First-principles data

When the Sc$_{Zr}$–Ta$_{Zr}$ complex in baddeleyite (zirconium dioxide) (charge +1, spin 1/2, about C1 symmetry, nucleus: Sc with 7 O at 2.06 to 2.27 Å, part of the defect, 2.14 Å from the atom with the most spin) is calculated with DD-PBE0 on HSE06 geometries (remark: not checked against measurements), the quadrupole coupling eQVzz/h of ⁴⁵Sc is -5.63 MHz.
When Sc$_{Si}$ in beta-silicon nitride (charge 0, spin 1/2, about Cs symmetry, nucleus: Sc with 4 N at 1.97 to 2.06 Å, part of the defect, 2.06 Å from the atom with the most spin) is calculated with PBEsol on HSE06 geometries (remark: not checked against measurements), the quadrupole coupling eQVzz/h of ⁴⁵Sc is 17.2 MHz.